Simulation summary

* MgZn2S3 (Imm2): DFT-r2SCAN (remark: signs depend on the cell's orientation) Pockels coefficient (r13) 1.37 pm/V, Pockels coefficient (r51) 1.21 pm/V, Pockels coefficient (r23) -1.19 pm/V, Pockels coefficient (r42) -1.13 pm/V, Pockels coefficient (r33) 0.04 pm/V
* GaCrTeO6 (P42nm): r2SCAN+U and HSE06 elastic constant (C11) 288 GPa, elastic constant (C12) 185 GPa, elastic constant (C13) 144 GPa, elastic constant (C33) 473 GPa, elastic constant (C44) 122 GPa, elastic constant (C66) 211 GPa
* CaAl2Si2-type BaMg2As2: HSE06 with spin–orbit coupling undoped Seebeck coefficient (900 K) -270 μV/K
* Zr2ON2 (P1), electrons: r2SCAN with spin–orbit coupling Seebeck coefficient at 300 K (doping 1e+18 per cm³) -441 μV/K, Seebeck coefficient at 300 K (doping 1e+19 per cm³) -248 μV/K, Seebeck coefficient at 300 K (doping 1e+20 per cm³) -87 μV/K, Seebeck coefficient at 300 K (doping 1e+21 per cm³) -18 μV/K
* Ba4HfAs4 (P42/nmc): r2SCAN+rVV10 rms displacement along one axis at 0 K (Ba) 0.043 Å, rms displacement along one axis at 0 K (Hf) 0.033 Å, rms displacement along one axis at 0 K (As) 0.048 Å
* La2O2S (P63/mmc), T = 300 K: DFT-r2SCAN cubic forces at classical thermal displacements percent of harmonic 15, four phonon percent of heat carrying phonons scattering 4, tunnelling percent of conductivity 2
* Cu2InGaS4 (I-4): DFT-r2SCAN band edge's slope at 300 K (conduction edge at a fixed lattice) -0.13 meV/K, band edge's zero point shift (conduction edge at a fixed lattice) -31 meV, band edge's shift at 300 K (conduction edge at a fixed lattice) -57 meV
* NiAl2S4 (P4122): DFT-r2SCAN rms displacement along one axis at 298 K (Ni) 0.081 Å, rms displacement along one axis at 298 K (Al) 0.080 Å, rms displacement along one axis at 298 K (S) 0.076 Å
* BaCuSi2O6 (I4/mmm): DFT-r2SCAN percent change of axes for 1 percent of volume (a) 0.16, percent change of axes for 1 percent of volume (c) 0.69
* TeO3 (Pnna): DFT-r2SCAN isochoric specific heat at 298 K 0.399 J/(g K)
* tetradymite-type Hf2PTe2: PBEsol with spin–orbit coupling superconducting temperature at other mu star (0.10) 0.34 K, superconducting temperature at other mu star (0.16) 0.00 K
* SiS (Cmc21): r2SCAN+rVV10 spontaneous polarisation 0.8 μC/cm², switching barrier upper bound 0.1 meV/atom, polar well depth upper bound 0.1 meV/atom, non-polar reference's energy above the crystal 0.1 meV/atom